Simulation summary

formula; space group; method; remark; result
Sr₃AsIBr₂; P4/mmm; HSE; -; "elastic stiffness constant C13 9.50 GPa; elastic stiffness constant C33 75.43 GPa; elastic stiffness constant C44 13.67 GPa; Voigt-Reuss-Hill Poisson ratio ν_VRH 0.239; speed of sound (longitudinal, polycrystalline) 3.676 km s⁻¹; v_t (polycrystal) 2.154 km s⁻¹"
MgSc₂C; R3̄m; HSE; -; "elastic stiffness constant C13 13.42 GPa; elastic stiffness constant C33 138.3 GPa; elastic stiffness constant C44 25.45 GPa; Voigt-Reuss-Hill Poisson ratio ν_VRH 0.237; speed of sound (longitudinal, polycrystalline) 6.838 km s⁻¹; v_t (polycrystal) 4.017 km s⁻¹"
TiRuNiAl; P4mm; r²SCAN; -; "elastic stiffness constant C13 119.5 GPa; elastic stiffness constant C33 357.9 GPa; elastic stiffness constant C44 91.76 GPa; Voigt-Reuss-Hill Poisson ratio ν_VRH 0.284; speed of sound (longitudinal, polycrystalline) 6.760 km s⁻¹; v_t (polycrystal) 3.715 km s⁻¹"
Cr₂Pt₃; I4/mmm; GGA-PBEsol; -; "elastic stiffness constant C13 194.1 GPa; elastic stiffness constant C33 438.2 GPa; elastic stiffness constant C44 133.2 GPa; largest local spin magnetic moment μ_spin 0.318 μB; Voigt-Reuss-Hill Poisson ratio ν_VRH 0.282; speed of sound (longitudinal, polycrystalline) 5.279 km s⁻¹"
MgPt2Al; I4/mmm; HSE; -; "elastic stiffness constant C13 136.5 GPa; elastic stiffness constant C33 233.4 GPa; elastic stiffness constant C44 90.87 GPa; Voigt-Reuss-Hill Poisson ratio ν_VRH 0.312; speed of sound (longitudinal, polycrystalline) 4.659 km s⁻¹; v_t (polycrystal) 2.434 km s⁻¹"
ScHfZnSn; P4mm; GGA-PBEsol; -; "elastic stiffness constant C13 74.61 GPa; elastic stiffness constant C33 130.9 GPa; elastic stiffness constant C44 42.96 GPa; direction-averaged Drude plasma frequency 3.917 eV; in-plane Drude plasma frequency 4.270 eV; intraband plasma frequency ω_p (E ∥ c) 3.094 eV"
Cr₂Tl; I4/mmm; HSE; -; "elastic stiffness constant C13 121.3 GPa; elastic stiffness constant C33 220.6 GPa; elastic stiffness constant C44 99.13 GPa; Voigt-Reuss-Hill Poisson ratio ν_VRH 0.264; speed of sound (longitudinal, polycrystalline) 5.075 km s⁻¹; v_t (polycrystal) 2.873 km s⁻¹"
La₂PdCu; P4/mmm; optB88-vdW; -; "elastic stiffness constant C13 50.13 GPa; elastic stiffness constant C33 83.73 GPa; elastic stiffness constant C44 13.76 GPa; Voigt-Reuss-Hill Poisson ratio ν_VRH 0.382; speed of sound (longitudinal, polycrystalline) 3.375 km s⁻¹; v_t (polycrystal) 1.478 km s⁻¹"
BeZnS₂; I4̄2d; GGA-PBEsol; -; "elastic stiffness constant C13 66.07 GPa; elastic stiffness constant C33 124.9 GPa; elastic stiffness constant C44 62.71 GPa; Voigt-Reuss-Hill Poisson ratio ν_VRH 0.269; speed of sound (longitudinal, polycrystalline) 6.593 km s⁻¹; v_t (polycrystal) 3.709 km s⁻¹"
AuIrS2; R-3m; GGA-PBEsol; -; "elastic stiffness constant C13 108.6 GPa; elastic stiffness constant C33 342.0 GPa; elastic stiffness constant C44 20.86 GPa; Voigt-Reuss-Hill Poisson ratio ν_VRH 0.368; speed of sound (longitudinal, polycrystalline) 4.316 km s⁻¹; v_t (polycrystal) 1.970 km s⁻¹"
ScCuAl2; P4/mmm; HSE; -; "elastic stiffness constant C13 60.98 GPa; elastic stiffness constant C33 146.0 GPa; elastic stiffness constant C44 82.96 GPa; Voigt-Reuss-Hill Poisson ratio ν_VRH 0.216; speed of sound (longitudinal, polycrystalline) 6.551 km s⁻¹; v_t (polycrystal) 3.942 km s⁻¹"
VRu2Si; P4/mmm; LDA; -; "elastic stiffness constant C13 225.1 GPa; elastic stiffness constant C33 424.8 GPa; elastic stiffness constant C44 141.1 GPa; Voigt-Reuss-Hill Poisson ratio ν_VRH 0.301; speed of sound (longitudinal, polycrystalline) 7.108 km s⁻¹; v_t (polycrystal) 3.790 km s⁻¹"
Mg2CdZn2Te5; I-4m2; HSE; -; "elastic stiffness constant C13 34.03 GPa; elastic stiffness constant C33 57.54 GPa; elastic stiffness constant C44 22.40 GPa; Voigt-Reuss-Hill Poisson ratio ν_VRH 0.319; speed of sound (longitudinal, polycrystalline) 3.649 km s⁻¹; v_t (polycrystal) 1.883 km s⁻¹"
Rh₂AgGe; P4/mmm; GGA-PBEsol; -; "elastic stiffness constant C13 179.5 GPa; elastic stiffness constant C33 254.3 GPa; elastic stiffness constant C44 93.68 GPa; Voigt-Reuss-Hill Poisson ratio ν_VRH 0.391; speed of sound (longitudinal, polycrystalline) 4.905 km s⁻¹; v_t (polycrystal) 2.073 km s⁻¹"
Mn4Co3Ni; P4/mmm; GGA-PBEsol; -; "elastic stiffness constant C13 152.2 GPa; elastic stiffness constant C33 295.2 GPa; elastic stiffness constant C44 133.0 GPa; largest local spin magnetic moment μ_spin 3.130 μB; Voigt-Reuss-Hill Poisson ratio ν_VRH 0.283; speed of sound (longitudinal, polycrystalline) 6.404 km s⁻¹"
MnPd₅; P6̄2m; HISS; not the ground state; "elastic stiffness constant C13 105.5 GPa; elastic stiffness constant C33 184.0 GPa; elastic stiffness constant C44 40.55 GPa; largest local spin magnetic moment μ_spin 4.581 μB; Voigt-Reuss-Hill Poisson ratio ν_VRH 0.364; speed of sound (longitudinal, polycrystalline) 4.388 km s⁻¹"
Nb₂Fe₃Co; R3̄m; GGA-PBEsol; -; "elastic stiffness constant C13 148.1 GPa; elastic stiffness constant C33 388.5 GPa; elastic stiffness constant C44 108.8 GPa; largest local spin magnetic moment μ_spin 1.023 μB; Voigt-Reuss-Hill Poisson ratio ν_VRH 0.286; speed of sound (longitudinal, polycrystalline) 6.591 km s⁻¹"
Mg₂ZrCu; P4/mmm; GGA-PBEsol; -; "elastic stiffness constant C13 55.95 GPa; elastic stiffness constant C33 105.2 GPa; elastic stiffness constant C44 62.74 GPa; direction-averaged Drude plasma frequency 5.466 eV; in-plane Drude plasma frequency 6.035 eV; intraband plasma frequency ω_p (E ∥ c) 4.100 eV"
CaLa₂ZrO₆; R3; GGA-PBEsol; -; "elastic stiffness constant C13 64.48 GPa; elastic stiffness constant C33 124.1 GPa; elastic stiffness constant C44 53.83 GPa; Voigt-Reuss-Hill Poisson ratio ν_VRH 0.288; speed of sound (longitudinal, polycrystalline) 5.716 km s⁻¹; v_t (polycrystal) 3.116 km s⁻¹"
ordered Li₂S₀.₅Se₀.₅; P4/mmm; GGA-PBEsol; -; "elastic stiffness constant C13 19.35 GPa; elastic stiffness constant C33 76.87 GPa; elastic stiffness constant C44 30.82 GPa; Voigt-Reuss-Hill Poisson ratio ν_VRH 0.190; speed of sound (longitudinal, polycrystalline) 5.761 km s⁻¹; v_t (polycrystal) 3.564 km s⁻¹"
ScPtNiZn; I-4m2; GGA-PBEsol; -; "elastic stiffness constant C13 141.9 GPa; elastic stiffness constant C33 212.2 GPa; elastic stiffness constant C44 83.05 GPa; Voigt-Reuss-Hill Poisson ratio ν_VRH 0.341; speed of sound (longitudinal, polycrystalline) 4.701 km s⁻¹; v_t (polycrystal) 2.311 km s⁻¹"
Co₄Al₃Si; P4/mmm; GGA-PBEsol; -; "elastic stiffness constant C13 157.8 GPa; elastic stiffness constant C33 266.7 GPa; elastic stiffness constant C44 145.3 GPa; largest local spin magnetic moment μ_spin 0.465 μB; Voigt-Reuss-Hill Poisson ratio ν_VRH 0.273; speed of sound (longitudinal, polycrystalline) 7.292 km s⁻¹"
B₃GaN₄; P3m1; GFN1-xTB (tight binding); -; "elastic stiffness constant C13 116.7 GPa; elastic stiffness constant C33 604.9 GPa; elastic stiffness constant C44 163.6 GPa; Voigt-Reuss-Hill Poisson ratio ν_VRH 0.210; H_V (empirical estimate) 29.43 GPa; speed of sound (longitudinal, polycrystalline) 10.85 km s⁻¹"
BaSnN₂; I4̄2d; GGA-PBEsol; -; "elastic stiffness constant C13 65.84 GPa; elastic stiffness constant C33 79.53 GPa; elastic stiffness constant C44 42.15 GPa; Voigt-Reuss-Hill Poisson ratio ν_VRH 0.335; speed of sound (longitudinal, polycrystalline) 4.488 km s⁻¹; v_t (polycrystal) 2.237 km s⁻¹"
Ge3Si7; R3m; GFN1-xTB (tight binding); -; "elastic stiffness constant C13 45.29 GPa; elastic stiffness constant C33 149.4 GPa; elastic stiffness constant C44 37.15 GPa; Voigt-Reuss-Hill Poisson ratio ν_VRH 0.277; H_V (empirical estimate) 6.355 GPa; speed of sound (longitudinal, polycrystalline) 6.702 km s⁻¹"
ZrTi₂Pt₃Si₃; P3m1; GGA-PBEsol; -; "elastic stiffness constant C13 116.7 GPa; elastic stiffness constant C33 288.1 GPa; elastic stiffness constant C44 62.87 GPa; Voigt-Reuss-Hill Poisson ratio ν_VRH 0.321; speed of sound (longitudinal, polycrystalline) 5.424 km s⁻¹; v_t (polycrystal) 2.782 km s⁻¹"
CsLi2AsBr6; R-3; GGA-PBEsol; -; "elastic stiffness constant C13 5.97 GPa; elastic stiffness constant C33 21.56 GPa; elastic stiffness constant C44 4.21 GPa; Voigt-Reuss-Hill Poisson ratio ν_VRH 0.279; speed of sound (longitudinal, polycrystalline) 2.534 km s⁻¹; v_t (polycrystal) 1.402 km s⁻¹"
ordered Mg₀.₅Cd₀.₅Se₀.₅Te₀.₅; R3m; GGA-PBEsol; -; "elastic stiffness constant C13 28.47 GPa; elastic stiffness constant C33 65.67 GPa; elastic stiffness constant C44 11.69 GPa; Voigt-Reuss-Hill Poisson ratio ν_VRH 0.352; speed of sound (longitudinal, polycrystalline) 3.595 km s⁻¹; v_t (polycrystal) 1.718 km s⁻¹"
MgNi₂In; P4/mmm; HSE; -; "elastic stiffness constant C13 104.8 GPa; elastic stiffness constant C33 142.1 GPa; elastic stiffness constant C44 76.78 GPa; Voigt-Reuss-Hill Poisson ratio ν_VRH 0.337; speed of sound (longitudinal, polycrystalline) 4.821 km s⁻¹; v_t (polycrystal) 2.390 km s⁻¹"
ZrAl₂Mn₃; P4/mmm; GGA-PBEsol; doubtful: it relaxed to a cell whose proportions differ from the given one's by over 8%; "elastic stiffness constant C13 102.2 GPa; elastic stiffness constant C33 265.9 GPa; elastic stiffness constant C44 71.33 GPa; largest local spin magnetic moment μ_spin 1.949 μB; Voigt-Reuss-Hill Poisson ratio ν_VRH 0.326"
Ba₂CaSe₃; P3̄m1; GGA-PBEsol; -; "elastic stiffness constant C13 31.78 GPa; elastic stiffness constant C33 69.71 GPa; elastic stiffness constant C44 33.93 GPa; Voigt-Reuss-Hill Poisson ratio ν_VRH 0.260; speed of sound (longitudinal, polycrystalline) 3.979 km s⁻¹; v_t (polycrystal) 2.266 km s⁻¹"
BaMgCu2; R-3m; HSE; -; "elastic stiffness constant C13 16.06 GPa; elastic stiffness constant C33 50.34 GPa; elastic stiffness constant C44 11.16 GPa; Voigt-Reuss-Hill Poisson ratio ν_VRH 0.315; speed of sound (longitudinal, polycrystalline) 3.373 km s⁻¹; v_t (polycrystal) 1.754 km s⁻¹"